First-principles data

When lone bismuth atom on a free-standing one-layer 1H-MoS<sub>2</sub> membrane with a top-side S vacancy dimer is calculated with HSE06+rVV10 on r2SCAN+rVV10 geometries (remark: the same calculation in r2SCAN+rVV10 missed its lab check), the binding energy at the most stable site, relative to the free atom (positive = bound) is 3.51 eV, the transition-state energy relative to the isolated atom, for passage through the sheet is 3.22 eV, the lowest-energy-site energy with respect to an adatom on the pristine monolayer is -3.14 eV and the energy of the penetration transition state referenced to the adatom on the pristine sheet is 3.59 eV. When one In atom on free-standing monolayer 1T-SnS2 with one S vacancy in the upper face is calculated with rev-vdW-DF2 on r2SCAN+rVV10 geometries (remark: the same calculation in r2SCAN+rVV10 missed its lab check), the binding energy at the most stable site, relative to the free atom (positive = bound) is 2.58 eV, the transition-state energy relative to the isolated atom, for passage through the sheet is -0.37 eV, the lowest-energy-site energy with respect to an adatom on the pristine monolayer is -0.19 eV and the energy of the penetration transition state referenced to the adatom on the pristine sheet is 2.02 eV. We ran PBEsol on rescaled r2SCAN geometries on the Mg_Cu-N_i pair in copper (Fm-3m) (supercell of 108 sites, pair distance 4.05 Å, 1 shared host neighbour, N with 6 neighbouring Cu) (remark: not checked against measurements) and found that its binding energy (positive for attraction) is 0.010 eV. When lone antimony adatom on suspended monolayer graphene with a subnanometre pore of one missing C6 ring, its 6 rim atoms replaced by nitrogen is calculated with r2SCAN+rVV10 (remark: this method missed its lab check), the binding energy at the most stable site, relative to the free atom (positive = bound) is 3.77 eV, the most favourable site energy per Sb atom relative to bulk Sb is -0.98 eV and the lowest-energy-site energy with respect to an adatom on the pristine monolayer is -3.60 eV. When one Pd atom on a free-standing trigonal-prismatic (1H) MoS<sub>2</sub> monolayer missing one S atom from its upper face is calculated with rev-vdW-DF2 on r2SCAN+rVV10 geometries (remark: the same calculation in r2SCAN+rVV10 missed its lab check), the binding energy at the most stable site, relative to the free atom (positive = bound) is 4.18 eV, the transition-state energy relative to the isolated atom, for passage through the sheet is 1.81 eV, the lowest-energy-site energy with respect to an adatom on the pristine monolayer is -1.84 eV and the energy of the penetration transition state referenced to the adatom on the pristine sheet is 4.15 eV. We ran HSE06+rVV10 on r2SCAN+rVV10 geometries on one Re atom on a perfect, vacancy-free 1H-MoTe<sub>2</sub> ML sheet (freestanding) (remark: the same calculation in r2SCAN+rVV10 missed its lab check; a second code binds it more weakly) and found that its binding energy at the most stable site, relative to the free atom (positive = bound) is 5.43 eV and its transition-state energy relative to the isolated atom, for passage through the sheet is -1.22 eV. We ran RPBE on r2SCAN+rVV10 geometries on Zr single atom on defective free-standing 1H-MoS<sub>2</sub> monolayer with one missing Mo atom (remark: the same calculation in r2SCAN+rVV10 missed its lab check) and found that its binding energy at the most stable site, relative to the free atom (positive = bound) is 12.64 eV and its lowest-energy-site energy with respect to an adatom on the pristine monolayer is -10.12 eV. When single Au atom on freestanding pristine monolayer 1T-HfSe<sub>2</sub> is calculated with r2SCAN+rVV10 (remark: this method missed its lab check; may not be converged), the binding energy at the most stable site, relative to the free atom (positive = bound) is 1.44 eV, the transition-state energy relative to the isolated atom, for passage through the sheet is 0.27 eV, the most favourable site energy per Au atom relative to bulk Au is 2.38 eV and the transition-state energy of through-layer migration, bulk gold as reference is 4.08 eV. We ran r²SCAN on a pair of oxygen atoms substituting for iridium in off-center positions in iridium (Fm-3m) (periodic simulation cell of 108 sites) (remark: this method missed its lab check on indium's pairs in Cu and Ag; may include binding to the vacancy beside O; the two sharing one site, which wasn't tried, may be lower; the interaction reaches far, so further shells and periodic images may matter) and found that its E<sub>b</sub> of the most stable configuration found (E<sub>b</sub> > 0 for attraction) is 0.705 eV. When a single Ru atom on unsupported monolayer hexagonal BN with one B vacancy at 4% equibiaxial tensile strain is calculated with RPBE on r2SCAN+rVV10 geometries (remark: the same calculation in r2SCAN+rVV10 missed its lab check), the binding energy at the most stable site, relative to the free atom (positive = bound) is 8.31 eV, the transition-state energy relative to the isolated atom, for passage through the sheet is -7.02 eV, the lowest-energy-site energy with respect to an adatom on the pristine monolayer is -7.57 eV and the energy of the penetration transition state referenced to the adatom on the pristine sheet is -6.29 eV. When one Li atom on free-standing pristine monolayer h-BN, at 6% biaxial tension is calculated with HSE06+rVV10 on r2SCAN+rVV10 geometries (remark: the same calculation in r2SCAN+rVV10 missed its lab check), the binding energy at the most stable site, relative to the free atom (positive = bound) is 0.16 eV and the transition-state energy relative to the isolated atom, for passage through the sheet is 3.80 eV. We ran r2SCAN+rVV10 on isolated Bi atom on free-standing monolayer h-BN with a four-atom hole (one N and its 3 neighbours) passivated by one H on each of its 6 rim atoms (remark: this method missed its lab check) and found that its binding energy at the most stable site, relative to the free atom (positive = bound) is 0.24 eV, its transition-state energy relative to the isolated atom, for passage through the sheet is 2.49 eV, its most favourable site energy per Bi atom relative to bulk Bi is 2.30 eV, its transition-state energy of through-layer migration, bulk bismuth as reference is 5.04 eV, its lowest-energy-site energy with respect to an adatom on the pristine monolayer is -0.07 eV and its energy of the penetration transition state referenced to the adatom on the pristine sheet is 2.67 eV. We ran RPBE on r2SCAN+rVV10 geometries on Ti single atom + 2 V_S2 (adjacent columns) in free-standing 1H-MoS<sub>2</sub> monolayer (remark: the same calculation in r2SCAN+rVV10 missed its lab check) and found that its binding energy at the most stable site, relative to the free atom (positive = bound) is 5.04 eV, its transition-state energy relative to the isolated atom, for passage through the sheet is -3.15 eV, its lowest-energy-site energy with respect to an adatom on the pristine monolayer is -2.96 eV and its energy of the penetration transition state referenced to the adatom on the pristine sheet is -1.07 eV. When Re adatom on freestanding h-BN monolayer with a one-ring, six-atom pore, 6 rim atoms each bonded to one H is calculated with RPBE on r2SCAN+rVV10 geometries (remark: the same calculation in r2SCAN+rVV10 missed its lab check; a second code binds it more weakly; a lower state that displaces an atom of the sheet isn't counted), the binding energy at the most stable site, relative to the free atom (positive = bound) is -0.35 eV. When Au single atom on pristine GaSe monolayer, free-standing is calculated with r2SCAN+rVV10 (remark: this method missed its lab check), the binding energy at the most stable site, relative to the free atom (positive = bound) is 1.60 eV and the most favourable site energy per Au atom relative to bulk Au is 2.22 eV. When the F_Mo–O_i pair (with F off-center) in molybdenum (Im-3m) (supercell: 108 sites, separation: 2.23 Å, shared host neighbors: none, Mo neighbors: 3 for F, 5 for O) is calculated with RPBE on rescaled r2SCAN geometries (remark: not checked against measurements; may include binding to the vacancy beside F; the interaction reaches far, so further shells and periodic images may matter), the binding energy (positive for attraction) is 1.994 eV. When one Sb atom on free-standing monolayer 1H-WSe2 with two Se vacancies, one in each face and as close as they can be is calculated with RPBE on r2SCAN+rVV10 geometries (remark: the same calculation in r2SCAN+rVV10 missed its lab check), the binding energy at the most stable site, relative to the free atom (positive = bound) is 1.89 eV, the transition-state energy relative to the isolated atom, for passage through the sheet is 0.95 eV, the lowest-energy-site energy with respect to an adatom on the pristine monolayer is -1.97 eV and the energy of the penetration transition state referenced to the adatom on the pristine sheet is 0.87 eV. When Pt adatom on free-standing single-layer 1H-MoS<sub>2</sub> under 6% biaxial tensile strain, with one S vacancy in the top face and one in the bottom face as close as possible is calculated with HSE06+rVV10 on r2SCAN+rVV10 geometries (remark: the same calculation in r2SCAN+rVV10 missed its lab check), the binding energy at the most stable site, relative to the free atom (positive = bound) is 7.41 eV and the transition-state energy relative to the isolated atom, for passage through the sheet is -7.44 eV. When one Ni atom on free-standing pristine monolayer InSe is calculated with RPBE on r2SCAN+rVV10 geometries (remark: the same calculation in r2SCAN+rVV10 missed its lab check), the binding energy at the most stable site, relative to the free atom (positive = bound) is 3.20 eV and the transition-state energy relative to the isolated atom, for passage through the sheet is -1.80 eV. When one Fe atom on a free-standing trigonal-prismatic (1H) MoSe<sub>2</sub> monolayer missing one Se atom from its upper face is calculated with HSE06+rVV10 on r2SCAN+rVV10 geometries (remark: the same calculation in r2SCAN+rVV10 missed its lab check), the binding energy at the most stable site, relative to the free atom (positive = bound) is 3.54 eV, the transition-state energy relative to the isolated atom, for passage through the sheet is -1.10 eV, the lowest-energy-site energy with respect to an adatom on the pristine monolayer is -2.81 eV and the energy of the penetration transition state referenced to the adatom on the pristine sheet is -0.37 eV. When single W atom on Se-deficient freestanding monolayer 1T-PtSe<sub>2</sub>, with a closest pair of Se atoms removed from the top and bottom surfaces is calculated with HSE06+rVV10 on r2SCAN+rVV10 geometries (remark: the same calculation in r2SCAN+rVV10 missed its lab check; a lower state that displaces an atom of the sheet isn't counted), the binding energy at the most stable site, relative to the free atom (positive = bound) is 6.02 eV. When Zr single atom on defective free-standing 1H-WS<sub>2</sub> monolayer with one missing W atom is calculated with r2SCAN+rVV10 (remark: this method missed its lab check), the binding energy at the most stable site, relative to the free atom (positive = bound) is 13.46 eV, the most favourable site energy per Zr atom relative to bulk Zr is -7.51 eV and the lowest-energy-site energy with respect to an adatom on the pristine monolayer is -11.24 eV. When a single Al atom on unsupported monolayer hexagonal BN with one B vacancy at 6% equibiaxial tensile strain is calculated with r2SCAN+rVV10 (remark: this method missed its lab check), the binding energy at the most stable site, relative to the free atom (positive = bound) is 12.11 eV, the most favourable site energy per Al atom relative to bulk Al is -8.38 eV and the lowest-energy-site energy with respect to an adatom on the pristine monolayer is -11.60 eV. When single-atom Re on a free-standing graphene monolayer with a 4-atom vacancy (central C + 3 first neighbours) is calculated with HSE06+rVV10 on r2SCAN+rVV10 geometries (remark: the same calculation in r2SCAN+rVV10 missed its lab check; a second code binds it more weakly), the binding energy at the most stable site, relative to the free atom (positive = bound) is 6.37 eV. When isolated Ga atom on defective free-standing ML 1T-TiS<sub>2</sub> (one V_S, upper S sublayer) is calculated with HSE06+rVV10 on r2SCAN+rVV10 geometries (remark: the same calculation in r2SCAN+rVV10 missed its lab check), the binding energy at the most stable site, relative to the free atom (positive = bound) is 3.05 eV, the transition-state energy relative to the isolated atom, for passage through the sheet is -0.59 eV, the lowest-energy-site energy with respect to an adatom on the pristine monolayer is -0.25 eV and the energy of the penetration transition state referenced to the adatom on the pristine sheet is 2.21 eV. When one Fe atom on free-standing monolayer 1H-MoS2 with Re in place of one Mo is calculated with HSE06+rVV10 on r2SCAN+rVV10 geometries (remark: the same calculation in r2SCAN+rVV10 missed its lab check), the binding energy at the most stable site, relative to the free atom (positive = bound) is 1.19 eV, the transition-state energy relative to the isolated atom, for passage through the sheet is 0.63 eV, the lowest-energy-site energy with respect to an adatom on the pristine monolayer is -0.15 eV and the energy of the penetration transition state referenced to the adatom on the pristine sheet is 1.67 eV. When one K atom on a free-standing 1H-WSe<sub>2</sub> monolayer with a top-bottom Se vacancy pair at the closest possible separation is calculated with RPBE on r2SCAN+rVV10 geometries (remark: the same calculation in r2SCAN+rVV10 missed its lab check), the binding energy at the most stable site, relative to the free atom (positive = bound) is 1.66 eV and the lowest-energy-site energy with respect to an adatom on the pristine monolayer is -1.19 eV. When the Ti-O pair (Ti on Al's site and interstitial O) in CuAl2 (I4/mcm) (θ phase structure, 96-site supercell, 3.68 Å apart, sharing 1 host neighbour, O beside 4 Al) is calculated with PBEsol on rescaled r2SCAN geometries (remark: not checked against measurements; the interaction reaches far, so further shells and periodic images may matter), the binding energy (positive for attraction) is 0.044 eV. We ran RPBE on r2SCAN+rVV10 geometries on one Au atom on a free-standing trigonal-prismatic (1H) WS<sub>2</sub> monolayer missing one S atom from its upper face (remark: the same calculation in r2SCAN+rVV10 missed its lab check) and found that its binding energy at the most stable site, relative to the free atom (positive = bound) is 1.58 eV, its transition-state energy relative to the isolated atom, for passage through the sheet is 5.27 eV, its lowest-energy-site energy with respect to an adatom on the pristine monolayer is -1.33 eV and its energy of the penetration transition state referenced to the adatom on the pristine sheet is 5.53 eV. When Li single atom on a free-standing 1H-MoTe<sub>2</sub> monolayer with a single O-for-Te substitution in the top Te layer is calculated with HSE06+rVV10 on r2SCAN+rVV10 geometries (remark: the same calculation in r2SCAN+rVV10 missed its lab check), the binding energy at the most stable site, relative to the free atom (positive = bound) is 2.56 eV, the transition-state energy relative to the isolated atom, for passage through the sheet is 0.15 eV, the lowest-energy-site energy with respect to an adatom on the pristine monolayer is -0.96 eV and the energy of the penetration transition state referenced to the adatom on the pristine sheet is 1.75 eV. We ran HSE06+rVV10 on r2SCAN+rVV10 geometries on isolated Pd atom on defective free-standing ML 1T-ZrS<sub>2</sub> (one V_S, upper S sublayer) (remark: the same calculation in r2SCAN+rVV10 missed its lab check) and found that its binding energy at the most stable site, relative to the free atom (positive = bound) is 4.28 eV, its transition-state energy relative to the isolated atom, for passage through the sheet is -2.29 eV, its lowest-energy-site energy with respect to an adatom on the pristine monolayer is -0.78 eV and its energy of the penetration transition state referenced to the adatom on the pristine sheet is 1.22 eV. When single Cu atom on free-standing monolayer 1H-MoSe<sub>2</sub> with a V_MoSe3 vacancy complex (one Mo and three neighbouring Se, cut from the upper face) is calculated with HSE06+rVV10 on r2SCAN+rVV10 geometries (remark: the same calculation in r2SCAN+rVV10 missed its lab check), the binding energy at the most stable site, relative to the free atom (positive = bound) is 3.61 eV, the transition-state energy relative to the isolated atom, for passage through the sheet is -3.60 eV, the lowest-energy-site energy with respect to an adatom on the pristine monolayer is -2.35 eV and the energy of the penetration transition state referenced to the adatom on the pristine sheet is -2.34 eV.